First-principles data

compound, space group, system, theory, atomic volume [Å³ per atom]
WTaC₂, P3m1, -, DFT-r2SCAN, 13.3
2H-tin disulfide, -, at a pressure of 1.5 GPa, PBEsol+D3(BJ), 20.4